First-principles data

diamond cubic Si, interstitial Mg (Mgᵢ), charge +1, spin 1/2, about Td symmetry, nucleus: Si with 4 Si at 2.36 Å, 4.73 Å from the atom with the most spin, mean of 4 alike | PBEsol on HSE06 geometries (remark: probably depends on the cell's size; sensitive to the k-mesh; the isotropic part lacks core polarization) | isotropic ²⁹Si hyperfine coupling a: -27.1 MHz | axial ²⁹Si hyperfine coupling b (A∥ = a + 2b): -0.26 MHz
HfSiO₄ (I4₁/amd), B substituting for Si paired with interstitial H (B_Si–Hᵢ), charge -1, spin 1/2, about C1 symmetry, nucleus: Si with 4 O at 1.65 to 1.69 Å, 2.49 Å from the atom with the most spin | r2SCAN on HSE06 geometries (remark: this charge is never the stable one; the isotropic part lacks core polarization) | isotropic ²⁹Si hyperfine coupling a: -106 MHz | axial ²⁹Si hyperfine coupling b (A∥ = a + 2b): -15.3 MHz